Calculated properties

amorphous InGaZnO4 with 6.9 OH per nm², band of the Si-O stretch of O bonded to Ga and Si (mixed with the scissor of SiH2 bonded to two O; one mode per cell) at the reacting site after the step O-SiH3* + H2O → O-SiH2(OH)* + H2 (earlier: SiH3(NiPr2) binds at O-H and loses NiPr2 as HNiPr2), 1.2 nm² cell | rev-vdW-DF2 (remark: one small patch, and a learned potential made the glass; the product may have lower forms) | mean bond distance of the stretching bonds: 1.637 Å
α-cristobalite SiO2(101) with 4.9 single silanols per nm², band of the Mo-O stretch of O bonded to Mo (mixed with the Si-O stretch of O bonded to Mo and Si; the lower in wavenumber of 2 such; one mode per cell) at the reacting site after the step O-MoOCl3* + H → O-MoOCl2* + HCl (earlier: MoOCl4 binds at O-H and loses Cl as HCl), 1.6 nm² cell | DFT (PBEsol) (remark: the product may have lower forms) | mean bond distance of the stretching bonds: 1.665 Å
uncovered (0001) face of cobalt, band of the C-C stretch of CH bonded to two C (mixed with the bend of CH bonded to two C and Co; the highest in wavenumber of 4 such; 2 modes per cell) at the reacting site after the step aniline → NHPh* + H* (aniline dissociates at a bond to H), 0.8 nm² cell | DFT (PBEsol) (remark: the product may have lower forms) | mean bond distance of the stretching bonds: 1.444 Å
hydroxylated m-HfO<sub>2</sub>(-111) with 2.3 terminal and 2.3 bridging OH groups per nm², band of the O-Si stretch of SiH bonded to Hf and two O (one mode per cell) at the reacting site after the step O-H* + SiH3(NSi2H6) → O-SiH3* + disilazane, 1.3 nm² cell | rev-vdW-DF2 (remark: the product may have lower forms) | mean bond distance of the stretching bonds: 1.735 Å
Si(100)-(2×1), with one NH2 and one H on each dimer, and every NH2 on the same side of the row, band of the Si-N stretch of NH2 bonded to Hf and Si (one mode per cell) at the reacting site after the step N-H* + Hf(NEtMe)4 → N-Hf(NEtMe)3* + HNEtMe, 1.2 nm² cell | rev-vdW-DF2 (remark: the product may have lower forms) | mean bond distance of the stretching bonds: 1.812 Å
(0001)-oriented β-Si<sub>3</sub>N<sub>4</sub> with 6.0 NH<sub>2</sub> and 6.0 NH surface species per nm², band of the N-H stretch of NH bonded to two Si (one mode per cell) at the reacting site after the step N-H* + B2H6 → N-B2H5* + H2, 1.5 nm² cell | DFT (PBEsol) (remark: the product may have lower forms) | mean bond distance of the stretching bonds: 1.026 Å
uncovered (111) face of rhodium, band of the antisymmetric C-H stretch of CH3 bonded to N (2 modes per cell) at the reacting site after the step SiMe3(NMe2) → SiMe3* + NMe2*, 1.0 nm² cell | r2SCAN+rVV10 (remark: the product may have lower forms) | mean bond distance of the stretching bonds: 1.098 Å | bond-parallel Cartesian force constant k<sub>∥</sub> between the two bonded atoms: 28.5 eV/Å²
Si<sub>0.5</sub>Ge<sub>0.5</sub>(100), with OH on each dimer's Si and H on its Ge, on alternate sides of the row, band of the C-H stretch of CH3 bonded to N (one mode per cell) at the reacting site after the step O-H* + Hf(NMe2)4 → O-Hf(NMe2)3* + HNMe2, 1.2 nm² cell | rev-vdW-DF2 (remark: one random arrangement of the alloy; the product may have lower forms) | mean bond distance of the stretching bonds: 1.110 Å
uncovered (111) face of iridium, band of the C-C stretch of CH bonded to two C and Ir (mixed with the bend of CH bonded to two C and Ir; skeletal bend at Ir bonded to two C and 9 Ir; the lower in wavenumber of 2 such; one mode per cell) at the reacting site before the step C5H5* + H* → CpH (earlier: CpH dissociates at a bond to H), 1.0 nm² cell | r2SCAN+rVV10 | mean bond distance of the stretching bonds: 1.475 Å | bond-parallel Cartesian force constant k<sub>∥</sub> between the two bonded atoms: 21.4 eV/Å² | contribution of the assigned motion to the band: 50 %
hydroxylated α-Al<sub>2</sub>O<sub>3</sub>(1-102) surface with 4.1 terminal and 4.1 bridging OH groups per nm², band of the antisymmetric C-H stretch of CH3 bonded to Si (6 modes per cell) at the reacting site after the step O-H* + SiMe3(NMe2) → O-SiMe3* + HNMe2, 1.2 nm² cell | DFT (PBEsol) (remark: the product may have lower forms) | mean bond distance of the stretching bonds: 1.105 Å
(2×1)-reconstructed Ge(100) surface with each dimer capped by one SH and one H and all SH on the same side of the row, band of the antisymmetric C-H stretch of CH3 bonded to N (the higher in wavenumber of 2 such; 3 modes per cell) at the reacting site after the step S-H* + Hf(NMe2)4 → S-Hf(NMe2)3* + HNMe2, 1.3 nm² cell | DFT (PBEsol) (remark: the product may have lower forms) | mean bond distance of the stretching bonds: 1.103 Å
bare Mo(110), band of the antisymmetric W-F stretch of F bonded to Mo and W (2 modes per cell) at the reacting site after the step WF6 → WF5* + F*, 1.1 nm² cell | r2SCAN+rVV10 (remark: the product may have lower forms) | mean bond distance of the stretching bonds: 1.976 Å | bond-parallel Cartesian force constant k<sub>∥</sub> between the two bonded atoms: 12.9 eV/Å²